Calculated properties

[HSE06] Nb5CrMn4 (P4/mmm), -4.5% biaxial strain in the (001) plane: computed band gap E_g = 0.00 eV
[r2SCAN+rVV10] tetragonal InNi2Pt (I-4m2): density of states within about 0.2 eV of the Fermi energy = 1.262 states/eV per atom, mean magnitude of the group velocity on the Fermi surface = 2.390 10⁵ m/s